Computed values

r²SCAN+U gives Fe₄GeO₈ [R3m, #160] an E_f of -1.52 eV/atom.